DFT results

Within r²SCAN on HSE06 geometries, Mg on Ga's site next to a vacancy of P in zinc-blende GaP [F-43m] (charge +1, spin 1/2, about C3v symmetry, nucleus: P with 4 Ga at 2.32 to 2.39 Å, 2.32 Å from the atom with the most spin, mean of 3 alike) (remark: this charge is never the stable one; the isotropic part lacks core polarization) is found to have an isotropic ³¹P hyperfine coupling constant of 7.39 MHz and a ³¹P anisotropic hyperfine coupling constant b (A∥ = a + 2b) of 6.77 MHz.
A substrate-free layer, 0.69 nm thick, parallel to the (100) plane of NbAs [I41md, #109] (number of atomic layers: 4, T: 300 K, transport axis: [001]) was studied in RPBE on rescaled r²SCAN geometries (remark: not checked against measurements; functionals differ widely on its moments), where its majority-spin fraction of the ballistic conductance equals 51 %.
Within r²SCAN on r²SCAN+rVV10 geometries, a surface Al atom (bonded to 3 N, and to C of the adsorbate; 0.2 Å above the adsorbate-free surface's top heavy atom) beside reacted SiMe3(NHSiMe3) (split into C5H16NSi2 (on Al and N) and CH3 (on Al)) on bare AlN(10-10) (coverage 0.59 per nm²) (remark: other products may be lower) is found to have a ground-state Bader charge of Al of 2.37 e and a final-state partial charge on Al from Bader analysis, including the charge of the core hole of 2.56 e.
Within r²SCAN+rVV10, one phosphorus atom on suspended monolayer 1H-WS2 with a single top-side sulfur vacancy (remark: bonds of the sheet break open; new bonds form within the sheet; a lower path may be missing; the atom probably desorbs more easily than it passes) is found to have a zero-point correction to the barrier to pass through the sheet from where it lands (from above) of -0.01 eV.
Within r²SCAN on HSE06 geometries, Co at the Ti position (Co(Ti)) in rutile TiO2 (charge -2, spin 3/2, about D2h symmetry, nucleus: O with 2 Ti at 1.86 to 1.87 Å and 1 Co at 2.08 Å, 2.08 Å from the atom with the most spin, mean of 4 alike) is found to have a C_Q(¹⁷O) of 1.28 MHz and a spin density integrated over the atom's Voronoi cell of 0.043 electrons.
Within LAK on r²SCAN geometries, cubic SrTiO3 (Pm-3m) with Ta on 3.7% of the Ti sites (6.2×10²⁰ cm⁻³) (periodic array of neutral dopants, at the undoped r2SCAN lattice, no spin-orbit coupling) (remark: not checked against measurements; forms that distort the whole host were lower) is found to have a rigid-band E_F − E_CBM of the pure host at equal electron concentration of 0.108 eV and a rigid-band density of states at the Fermi level of the undoped host at the same electron concentration of 9.5e+21 per eV per cm³.
Li diffusing interstitially in NbC [Fm-3m, #225] was studied in RPBE on r²SCAN geometries (remark: not checked against measurements; the ideal crystal is unstable in this method), where its barrier to long-range 3D migration equals 1.58 eV and its formation energy of the highest transition state for Li migration, referenced to bulk Li equals 5.47 eV.
A Ga atom (bonded to 4 O at 1.82 to 1.88 Å) (the lower in coupling of 2 such) in Ga-Zn-O in the amorphous phase (Ga:Zn at. ratio 2:1) (quenched, defect-free, sample ID 6) was studied in HSE06 on r²SCAN geometries (remark: such values missed their lab check; a learned potential made the glass), where its gallium-71 quadrupolar coupling C_Q equals -7.2 MHz.
The recoil ejection of Cl from the surface of Cl/Mo(100) at a coverage of 20.2 atoms/nm² (single recoil event of 5.484 eV, Cl knocked outward at 0° to the surface normal, starting 2.27 Å below the highest atom, 1 Cl-Mo bond to the substrate, 0.79 nm² supercell at 0 K) was studied in r²SCAN molecular dynamics, where its outward normal displacement of Cl at t = 80.87 fs equals 3.57 Å, its outward normal displacement of Cl at t = 96.6 fs equals 4.08 Å, its outward normal displacement of Cl at t = 113.69 fs equals 4.58 Å, its outward normal displacement of Cl at t = 132.02 fs equals 5.07 Å and its outward normal displacement of Cl at t = 151.3 fs equals 5.55 Å.
Hf on Zr's site next to interstitial O in monoclinic ZrO2 [P21/c] (charge -1, spin 1/2, about C1 symmetry) was studied in PBEsol on HSE06 geometries (remark: this charge is never the stable one), where its total spin population on the Hf atoms equals 0.00 electrons, its total spin population on the O atoms equals 1.03 electrons and its total spin population on the Zr atoms equals -0.02 electrons.
A C atom (bonded to 2 C and N, and to C of the surface) of intact adsorbed aniline on 4H-SiC (11-20), clean (at a coverage of 0.93/nm²) was studied in HSE06 ΔSCF on r²SCAN+rVV10 geometries (remark: not checked against measurements), where its C 1s CLS (ref. C bonded to N and 2 C in gaseous aniline) equals 0.73 eV.
An O atom (bonded to 3 Ga; to 4 Ga without the defect; 3.96 Å from the defect) at an O vacancy with one H 2.5 Å away (charge -1; as H on metal; the missing O was bonded to 3 Ga; the metals nearest to the vacant site are Ga at 1.1 Å, Ga at 1.6 Å, Ga at 2.5 Å, Ga at 3.1 Å and Ga at 3.4 Å) in amorphous Ga2O3 was studied in r2SCAN meta-GGA (remark: such values missed their lab check; a learned potential made the glass; metals trap two of the electrons), where its NQCC C_Q for ¹⁷O equals 3.41 MHz and its asymmetry η_Q of the quadrupole coupling tensor equals 0.88.